Computed values

We ran r2SCAN on NiPaU2S5 (Cmc21) and found that its mean Bader charge (Ni) is 0.20 e, its mean Bader charge (Pa) is 2.01 e, its mean Bader charge (U) is 1.85 e and its mean Bader charge (S) is -1.18 e.

We ran r2SCAN on Ta<sub>3</sub>W<sub>3</sub>Mo<sub>2</sub> (Immm, No. 71) and found that its plasma frequency is 6.55 eV, its rms Fermi velocity is 7.77 ×10⁵ m/s, its resistivity times mean free path is 9.51 ×10⁻¹⁶ Ω m², its lowest plasma frequency is 5.06 eV, its highest plasma frequency is 7.23 eV and its resistivity times mean free path along best axis is 7.80 ×10⁻¹⁶ Ω m².

We ran r2SCAN on Ti<sub>6</sub>PdGe<sub>2</sub> (P-62m, No. 189) and found that its states at the Fermi level per eV per atom of its element (Ti 3d) is 0.69, its states at the Fermi level per eV per atom of its element (Pd 4d) is 0.12, its states at the Fermi level per eV per atom of its element (Ge 4s) is 0.008 and its states at the Fermi level per eV per atom of its element (Ge 4p) is 0.11.

When K<sub>2</sub>TlSbCl<sub>6</sub> (R3, No. 146) is calculated with r2SCAN+rVV10, the band centre from the valence band top (filled shells, Sb 5s) is -7.54 eV, the electrons per atom (filled shells, Sb 5p) is 1.9, the electrons per atom (filled shells, Cl 3p) is 5.5 and the band centre from the valence band top (filled shells, Cl 3p) is -2.66 eV.

We ran r2SCAN on Y<sub>2</sub>RhIr (P4/mmm, No. 123) and found that its states at the Fermi level per eV per atom of its element (Y 4d) is 0.22, its states at the Fermi level per eV per atom of its element (Rh 4d) is 0.56 and its states at the Fermi level per eV per atom of its element (Ir 5d) is 0.43.

When PtSbTe (Pmn2<sub>1</sub>, No. 31) is calculated with r2SCAN+rVV10, the field gradient Vzz (Sb) is 24.4 ×10²¹ V/m², the field gradient's asymmetry (Sb) is 0.04, the quadrupole coupling size (Sb) is 320 MHz, the highest NQR line (Sb) is 96.1 MHz, the field gradient Vzz (Te) is -14.4 ×10²¹ V/m² and the field gradient's asymmetry (Te) is 0.84.

When FeCr<sub>2</sub>TiO<sub>6</sub> (P1, No. 1) is calculated with r2SCAN+U, the net magnetic moment is 0.20 μB per atom.

We ran r2SCAN on La<sub>6</sub>Sn<sub>2</sub>C (Fm-3m, No. 225) and found that its states at the Fermi level is 0.71 per eV per atom.